DFT results

compound & space group & case & method & remark & result & measured \\
\hline
trigonal Sn2As2STe4 & P-3m1 & - & DFT-LDA & - & bulk elastic modulus 48 GPa & - \\
monoclinic AcLaTl2Se3S & Pm & - & DFT (PBEsol) & - & atomic volume 31.2 Å³ per atom & - \\
Co2MnAl & P4/mmm & - & DFT (PBEsol) & - & magnetic moment 1.01 Bohr magnetons per atom & Co2MnAl (B2/L21): saturation moment per atom = 1 μB (spontaneous magnetisation at 4.2 or 5 K) \\
Sr2BaAl & P4mm & on the lattice of Sr2CaAl & SevenNet-0 (machine-learned potential) & doubtful: it relaxed to a cell whose proportions differ from the given one's by over 8%; without LO-TO splitting & top zone-centre optical mode 160 cm^-1 & - \\
MgLaNi2Si2 & P-3m1 & - & DFT (PBEsol) & without LO-TO splitting & top zone-centre optical mode 358 cm^-1 & - \\
hexagonal LaAuSn & P63mc & - & r2SCAN+D3(BJ) & - & atomic volume 25.8 Å³ per atom & - \\
LiNbRhGa & F-43m & - & DFT (PBEsol) & - & ΔEf -0.53 eV/atom & - \\
Ca2ZnO2ClBr & I4mm & - & HISS & - & calculated bandgap 4.19 eV & - \\
tetragonal MgGa2Al2 & I4/mmm & - & HSE06 hybrid DFT & - & ΔEf -0.04 eV/atom & - \\
trigonal GaAl2P3 & P3m1 & at 1 GPa & HSEsol & - & calculated direct band gap 3.005 eV & - \\
LaSb2B2N & I4/mmm & - & HSE06 hybrid DFT & - & calculated bandgap 0.00 eV & - \\
tetragonal ScAl4As5 & I-4 & - & GFN1-xTB (tight binding) & without LO-TO splitting & top zone-centre optical mode 395 cm^-1 & - \\